Computed values

Calculations on a (001)-oriented surface of PtMo (Pmma, #51) (outermost layer Pt, subsurface Mo) with DFT (r2SCAN) yield an outward displacement of the outermost Pt atoms relative to the slab centre of -0.15 Å.
With DFT (r2SCAN), we obtain for a (001)-oriented surface of ScC (Pnma, #62) (outermost layer Sc, subsurface 2 C, Sc and Sc) an outward displacement of the outermost Sc atoms relative to the slab centre of -0.09 Å.
With DFT (r2SCAN), we obtain for the (10-1) surface of Nb2S3 (P21/m) (ending in S over S and S) an outward displacement of the outermost S atoms relative to the slab centre of -0.07 Å.
Calculations on a (105)-oriented surface of ZnBa2O2F2 (I4/mmm, #139) (outermost layer a half layer of O, subsurface BaF) with DFT (r2SCAN) yield an outward displacement of the outermost O atoms relative to the slab centre of -0.18 Å.
With r²SCAN+rVV10, we obtain for a (1-10)-oriented surface of C2H5KN3O3PS2 (P-1, #2) (outermost layer S, subsurface a half layer of H and HN) an outward displacement of the outermost S atoms relative to the slab centre of 0.02 Å.
Calculations on the (100) surface of PuWC2 (Pnma) (ending in C over C and PuW) with DFT (r2SCAN) yield an outward displacement of the outermost C atoms relative to the slab centre of -0.21 Å.
Calculations on the (001) surface of Yb2Zn3Ge3 (C2/m) (ending in Yb over Zn) with DFT (r2SCAN) yield an outward displacement of the outermost Yb atoms relative to the slab centre of -0.02 Å.
Calculations on a (010)-oriented surface of CuAgGeSe3 (Cc, #9) (outermost layer a half layer of Ag2Se2, subsurface CuGe) with DFT (r2SCAN) yield an outward displacement of the outermost Se atoms relative to the slab centre of 0.23 Å and an outward displacement of the outermost Ag atoms relative to the slab centre of -0.67 Å.
Calculations on a (100)-oriented surface of B20 AlPd (outermost layer AlPd, subsurface AlPd) with DFT (r2SCAN) yield an outward displacement of the outermost Al atoms relative to the slab centre of -0.17 Å and an outward displacement of the outermost Pd atoms relative to the slab centre of -0.16 Å.
With DFT (r2SCAN), we obtain for a (110)-oriented surface of β′-ZnAg (Pm-3m, #221) (outermost layer ZnAg, subsurface ZnAg) an outward displacement of the outermost Ag atoms relative to the slab centre of 0.02 Å and an outward displacement of the outermost Zn atoms relative to the slab centre of 0.03 Å.
With DFT (r2SCAN), we obtain for a (101)-oriented surface of SnGaMn (I4/mmm, #139) (outermost layer a half layer of Mn, subsurface Sn) an outward displacement of the outermost Mn atoms relative to the slab centre of -0.21 Å.
With r²SCAN+U, we obtain for a (11-20)-oriented surface of SnNiO3 (R3c, #161) (outermost layer O, subsurface 2 O) an outward displacement of the outermost O atoms relative to the slab centre of -0.04 Å.
Calculations on a (10-10)-oriented surface of In2Au2CaBa (P-3m1, #164) (outermost layer a half layer of BaCa, subsurface AuIn) with DFT (r2SCAN) yield an outward displacement of the outermost Ba atoms relative to the slab centre of -0.59 Å and an outward displacement of the outermost Ca atoms relative to the slab centre of -0.23 Å.
With r²SCAN+rVV10, we obtain for a (10-1)-oriented surface of Sb2Se3 (P21/m, #11) (outermost layer Se, subsurface SbSe2) an outward displacement of the outermost Se atoms relative to the slab centre of -0.12 Å.
Calculations on a (100)-oriented surface of cubic double perovskite ReMgBa2O6 (outermost layer a half layer of Ba, subsurface O) with DFT (r2SCAN) yield an outward displacement of the outermost Ba atoms relative to the slab centre of -0.25 Å.
With DFT (r2SCAN), we obtain for a (041)-oriented surface of RuDy2B6 (Pbam, #55) (outermost layer B, subsurface 2 B) an outward displacement of the outermost B atoms relative to the slab centre of -0.23 Å.
Calculations on a (010)-oriented surface of Sn2La6Si (Amm2, #38) (outermost layer La, subsurface Sn) with DFT (r2SCAN) yield an outward displacement of the outermost La atoms relative to the slab centre of -0.07 Å.
Calculations on a (001)-oriented surface of TmO2H2Cl (P21/m, #11) (outermost layer Cl, subsurface H) with r²SCAN+rVV10 yield an outward displacement of the outermost Cl atoms relative to the slab centre of -0.06 Å.
With r²SCAN+rVV10, we obtain for a (101)-oriented surface of SmCs3P2S8 (P21/c, #14) (outermost layer Cs (out of CsS), subsurface a half layer of S, S, S (out of CsS), S (out of CsS), 2 P (out of CsP2S), CsS (out of CsP2S), Cs (out of CsS), Sm, 2 S, Cs (out of CsS), 2 S, a half layer of S, S, S (out of CsS) and 2 S) an outward displacement of the outermost Cs atoms relative to the slab centre of -0.22 Å.
Calculations on a (100)-oriented surface of WNbBa2N5 (Cmc21, #36) (outermost layer WNbBa2N5, subsurface WNbBa2N5) with DFT (r2SCAN) yield an outward displacement of the outermost Nb atoms relative to the slab centre of -0.43 Å and an outward displacement of the outermost W atoms relative to the slab centre of -0.12 Å.
With r²SCAN+U, we obtain for the (110) surface of Mn2Sn3O8 (C2/m) (ending in O over O and Mn) an outward displacement of the outermost O atoms relative to the slab centre of 0.08 Å.
Calculations on a (100)-oriented surface of Hf5N2 (C2/c, #15) (outermost layer a half layer of Hf, subsurface Hf and N) with DFT (r2SCAN) yield an outward displacement of the outermost Hf atoms relative to the slab centre of -0.25 Å.
Calculations on a (101)-oriented surface of TiZn2O4 (Imma, #74) (outermost layer a half layer of Zn, subsurface Zn and 4 O) with DFT (r2SCAN) yield an outward displacement of the outermost Zn atoms relative to the slab centre of -0.21 Å.
Calculations on a (10-11)-oriented surface of Nb5Si3B (P63/mcm, #193) (outermost layer a half layer of Nb2B, subsurface NbSi) with DFT (r2SCAN) yield an outward displacement of the outermost Nb atoms relative to the slab centre of -0.29 Å and an outward displacement of the outermost B atoms relative to the slab centre of 0.04 Å.